DFT results

When Im-3m Li(100) grown on Fm-3m TaN(100) is calculated with r2SCAN+rVV10, the ideal work of separation (W_sep) is 1.59 J m⁻², the minimum distance across the interface d_min is 1.93 Å and the work function difference (film minus the substrate) is -0.0894 eV. We ran r2SCAN+rVV10 on Pm-3m HoHg(110) grown on P2_1/c Co2Al9(001) and found that its ideal work of separation (W_sep) is 2.32 J m⁻², its minimum distance across the interface d_min is 2.54 Å and its work function difference (film minus the substrate) is -0.620 eV. We ran r2SCAN+rVV10 on Fd-3m SrPd2(111) grown on P-6m2 WC(11-20) and found that its ideal work of separation (W_sep) is 2.99 J m⁻², its minimum distance across the interface d_min is 2.05 Å and its work function difference (film minus the substrate) is -2.00 eV. We ran r2SCAN+rVV10 with HSE06 band edges on Pm-3m CsBr(110) on Cmcm Gd3NbO7(100) (remark: 4f levels left out) and found that its valence band step from the substrate to the film is 0.00733 eV and its conduction band step from the substrate to the film is 1.31 eV. We ran r2SCAN+rVV10 on F-43m GaAs(110) on Fm-3m SrS(100) and found that its ideal work of separation (W_sep) is 0.338 J m⁻², its minimum distance across the interface d_min is 2.38 Å and its dipole-induced potential shift at the interface is 1.25 eV. When Pbcn AlTaO4(010) on F-43m InSb(110) is calculated with r2SCAN+rVV10 with HSE06 band edges, the valence band step from the substrate to the film is -2.75 eV and the conduction band step from the substrate to the film is 2.14 eV. We ran r2SCAN+rVV10 with HSE06 band edges on an I4/m Hf5Te4(110)/I4/m CsAgO(110) Schottky contact (remark: this method failed a lab check: a barrier's change between two metals on one substrate) and found that its barrier height ΦBn is 0.513 eV and its barrier height ΦBp is 2.22 eV. We ran r2SCAN+rVV10 on Fm-3m Ca(110) grown on Cm ScAl3N4(010) [wurtzite (11-20)] and found that its minimum distance across the interface d_min is 2.19 Å and its dipole-induced potential shift at the interface is -0.133 eV. We ran r2SCAN+rVV10 on P-4m2 AlInP2(100) [zincblende (110)] grown on I4/mmm Cs2HgO2(101), fit 4 and found that its ideal work of separation (W_sep) is 0.356 J m⁻², its minimum distance across the interface d_min is 2.08 Å and its dipole-induced potential shift at the interface is 1.93 eV. When Ta(110) on HfO2(101) (tetragonal zirconia structure) is calculated with r2SCAN+rVV10 with HSE06 band edges, the barrier height ΦBn is 2.00 eV. We ran r2SCAN+rVV10 with HSE06 band edges on Pnma Mg2SiO4(100)/P4_2/mnm MgF2(100) and found that its valence band step from the substrate to the film is 2.33 eV and its conduction band step from the substrate to the film is -0.522 eV. We ran r2SCAN+rVV10 on P-31m Ta2N(10-10) on Pna21 LiB3O5(100) (remark: this method failed a lab check: work of separation) and found that its ideal work of separation (W_sep) is 1.20 J m⁻².